Calculated properties

Compound & Space group & System & lab value & Theory & Remark & Result \\
\hline
HgZn$_{2}$Te$_{3}$ & I$\bar{4}$m2, No. 119 & (100) facet, 8.8 Å film & - & hybrid DFT (HSE06) & - & mean distance to the nearest neighbour 2.649 Å; distance between the film's outermost nuclei 7.184 Å; shortest distance between two atoms 2.604 Å \\
MgLaPd$_{2}$Al & P4/nmm, No. 129 & - & - & HISS & - & calculated band gap 0.00 eV \\
V2MoFe & Fm-3m & Mn substituting for Fe, 1 in 8 & - & DFT (r2SCAN) & - & substitution energy -0.25 eV \\
TaPt$_{9}$Cu$_{2}$ & P4/mmm, No. 123 & point defect Nb$_{Ta}$, 1 in 4 & - & r2SCAN+D3(BJ)-ATM & - & substitution energy 0.20 eV \\
WC-type NbN & - & point defect La$_{Nb}$, 1 in 18 & - & hybrid DFT (HSE06) & - & density of states within about 0.4 eV of the Fermi level 0.178 states/eV per atom \\
Mg2SeTe & R3m & - & - & r2SCAN+rVV10 & - & calculated widest gap near the Fermi level 2.324 eV; calculated gap between filled and empty levels 2.324 eV \\
NaO$_{3}$ & Imm2, No. 44 & (010) facet, 13.5 Å film & - & HSE03 & doubtful: it includes the strain energy of another functional's geometry & surface energy 0.53 J/m2 \\
K$_{2}$Li$_{2}$HfSe$_{4}$ & C2/m, No. 12 & point defect V$_{K}^{×}$, 27-atom cell & - & DFT (r2SCAN) & - & largest shift of a host atom 0.191 Å \\
Pd$_{8}$AuSn$_{6}$ & R$\bar{3}$, No. 148 & point defect Zn$_{Pd}$ (12-fold site), 1 in 16 & - & MS1 & - & density of states within about 0.4 eV of the Fermi level 0.339 states/eV per atom \\
RbFeS$_{2}$ & Immm, No. 71 & point defect Mn$_{Fe}$, 1 in 8 & - & PET-OMat-S (machine-learned potential) & - & substitution energy -0.57 eV \\
Ta$_{2}$Pd & Fmmm, No. 69 & (110) facet, 13.8 Å film & - & MACE-MPA-0 (machine-learned potential) & - & surface energy 2.38 J/m2 \\
BaTi2HfO6 & Pmn21 & Rb substituting for Ba, 1 in 4 & - & r2SCAN50 & - & calculated gap between filled and empty levels 2.798 eV; net spin moment of the cell 7 μB; largest spin moment on one atom 0.777 μB \\
Bi3CuSiSe7 & P63 & - & - & DFT-PBEsol & - & volume 24.5 Å³/atom \\
MoReSe$_{4}$ & Pmmn, No. 59 & ultrathin sheet, 1 layer & - & PBEsol+DMFT & - & largest lasting moment of a d shell in the paramagnet 0.107 μB; largest instantaneous moment of a d shell 1.762 μB; mass enhancement of the quasiparticles 1.042 \\
HfMoAs & P31m & neutral O interstitial, 27-atom cell & - & hybrid DFT (HSE06) & - & density of states within about 0.4 eV of the Fermi level 0.284 states/eV per atom \\
Hg2SSe & I-42d & - & - & B3LYP+SOC & - & calculated widest gap near the Fermi level 0.398 eV; calculated gap between filled and empty levels 0.398 eV \\
AuGaSe$_{2}$ & Cc, No. 9 & point defect V$_{Ga}^{×}$, 32-atom cell, from the pure elements & - & PET-OMat-S+D3(BJ) (machine-learned potential) & - & formation energy 2.93 eV \\
TaSn$_{4}$S$_{5}$Se$_{5}$ & Cm, No. 8 & ultrathin sheet, 1 layer & - & DFT (LDA) & doubtful & work function 5.58 eV \\
ordered Hf$_{0.5}$Ti$_{0.5}$GeO$_{4}$ & Pm, No. 6 & point defect F$_{O}$ (site 7 of 8), 1 in 32 & - & DD-PBE0 & - & calculated widest gap near the Fermi level 2.483 eV; calculated gap between filled and empty levels 1.548 eV; net spin moment of the cell 1 μB; largest spin moment on one atom 0.348 μB \\
InAlPAs & P-4m2 & Cd substituting for Al, 12.5% Cd & - & hybrid DFT (HSE06) & doubtful: the k-mesh, or the interpolation on it, may be too coarse & calculated widest gap near the Fermi level 1.529 eV \\
Ba2H3I & P-3m1 & (11-20) surface, 8.9 Å film & - & hybrid DFT (HSE06) & - & calculated smallest direct gap 3.503 eV \\
Ba5Zn6 & P-6m2 & - & - & r2SCAN-L & - & density of states within about 0.4 eV of the Fermi level 0.863 states/eV per atom \\
Sc$_{2}$Co$_{3}$Al & - & (10$\bar{1}$0)-oriented film, about 9 Å thick (on the ordered crystal's own axes), with Ir for the outermost Co & - & hybrid DFT (HSE06) & - & density of states within about 0.2 eV of the Fermi level 0.373 states/eV per atom; spin polarisation near the Fermi level 26.24 %; largest spin moment on one atom 1.816 μB \\
high-temperature hexagonal BaAl$_{2}$O$_{4}$ & - & point defect Sc$_{Al}$, 1 in 12 & undoped BaAl2O4 (P63): band gap = 5.8 eV (approximate) & DFT-PBEsol & - & calculated widest gap near the Fermi level 3.870 eV; calculated gap between filled and empty levels 3.870 eV \\